Simulation summary

We ran DFT-PBEsol on rs-Al0.67Sc0.33N doped with 18.8 cat.% Zn and compensated by V_N on 6.25% of the N sites (relaxed lattice parameters and positions (zero stress), one Al23Sc16Zn9N45 SQS, no configurational averaging) (remark: the same calculation in HSE06 missed its lab check) and found that its calculated band gap (counting any defect levels) is 0.91 eV.
When layered hexagonal (held flat) AlN with Ca on 8.33% of the cation sites and Si on 8.33% of the cation sites (clamped to the wurtzite phase's (0001) plane at +1% biaxial strain, one quasi-random Al40Ca4Si4N48 cell) is calculated with HSE06 on r²SCAN+rVV10 geometries (remark: this method missed its lab check), the calculated band gap (counting any defect levels) is 4.25 eV.
We ran DFT (LDA) on Ca-doped, O-deficient anatase TiO2 (1 Ca_Ti + 1 V_O in 8 f.u.) (lowest in energy of the arrangements tried, relaxed to σij = 0, Cm space group) (remark: not checked against measurements; the anatase cell is probably only metastable) and found that its calculated band gap is 2.46 eV.
When monoclinic (P21/c) Hf0.5Zr0.5O2 where Y occupies 3.12% of the cation sites and H occupies 1.56% of the anion sites (relaxed lattice parameters and positions (zero stress), one Zr16Hf15YO63H SQS, no configurational averaging) is calculated with DFT-PBEsol (remark: not checked against measurements), the calculated band gap (counting any defect levels) is 3.77 eV.
We ran r²SCAN+rVV10 on cerium-doped HfO2, monoclinic P21/c polymorph, 6.25% cation-site doping (εxx = εyy = 0% referred to the polar phase's (001) plane, this phase's own lowest-energy orientation, one SQS realization, Hf30Ce2O64) (remark: not checked against measurements) and found that its calculated band gap (counting any defect levels) is 2.54 eV.
When Pca2₁ ZrO2 with 3.12% Sr on cation sites, compensated by vacancies on 1.56% of O sites (+1% biaxially strained (111) film, disorder represented by a single Zr31SrO63 SQS, concerted polarization flip, polar and spacer layers exchanging roles) is calculated with HSE06 on r²SCAN+rVV10 geometries, the calculated band gap (at the transition state) is 5.28 eV.
We ran DFT (LDA) on h-BN-like AlN with 16.7% B substitution on the cation sublattice, layers constrained to be planar (wz (0001) in-plane lattice, ε∥ = 0%, 1 SQS, Al40B8N48) (remark: the same calculation in HSE06 missed its lab check) and found that its calculated band gap (counting any defect levels) is 3.27 eV.
We ran DFT-PBEsol on Y-Ta co-doped m-Hf0.5Zr0.5O2 (P21/c), 6.25 cat% Y and 6.25 cat% Ta (relaxed lattice parameters and positions (zero stress), one Hf14Zr14Y2Ta2O64 SQS, no configurational averaging) (remark: not checked against measurements) and found that its calculated band gap (counting any defect levels) is 3.52 eV.